formula & space group & system & method & remark & result \\
\hline
α-quartz SiO2 & - & O_i-O_i complex, charge -1, spin 1/2, about C1 symmetry, nucleus: O with 1 O at 1.31 Å and 1 Si at 2.03 Å, part of the defect and with the most spin & HSE & - & ¹⁷O Fermi contact term -45.7 MHz; ¹⁷O dipolar hyperfine coupling T (A∥ = a_iso + 2T) -91.0 MHz; N↑ − N↓ in the atom's Voronoi cell 0.514 electrons; local s-channel spin population (PAW-sphere projection) 0.009 electrons; l = 1 component of the spin population in the atom's PAW sphere 0.430 electrons \\
monoclinic HfO2 & - & point defect Cu_i, charge 0, spin 1/2, about C1 symmetry, nucleus: O with 4 Hf at 2.09 to 2.30 Å and 1 Cu at 2.20 Å, 2.2 Å from the atom with the most spin & DD-PBE0 on HSE06 geometries & this charge is never the stable one & ¹⁷O Fermi contact term -52.2 MHz; ¹⁷O dipolar hyperfine coupling T (A∥ = a_iso + 2T) -10.6 MHz; ¹⁷O quadrupole coupling constant 1.30 MHz; N↑ − N↓ in the atom's Voronoi cell 0.076 electrons \\
α-Al2O3 & R-3c & La on Al's site, charge +2, spin 1, about C1 symmetry, nucleus: O with 3 Al at 1.87 to 1.95 Å, 1 O at 2.10 Å and 1 La at 2.23 Å, 2.1 Å from the atom with the most spin & r2SCAN on HSE06 geometries & in a test radical the isotropic part was over 25% off the all-electron value & ¹⁷O Fermi contact term -41.2 MHz; ¹⁷O dipolar hyperfine coupling T (A∥ = a_iso + 2T) -29.5 MHz \\